Computed values

At the r²SCAN+rVV10 level, calcium-doped HfO2, monoclinic P21/c polymorph, 6.25% cation-site substitution, 3.12% of O sites vacant as compensation (clamped to the polar phase's (001) plane at 0% biaxial strain, in its own lowest orientation, one quasi-random Hf30Ca2O62 cell) shows a CN_eff(Ca) of 5.8, a mean Ca bond length of 2.261 angstrom, a CN_eff(Hf) of 6.5, a mean Hf bond length of 2.119 angstrom, a CN_eff(O) of 3.4 and a mean O bond length of 2.125 angstrom.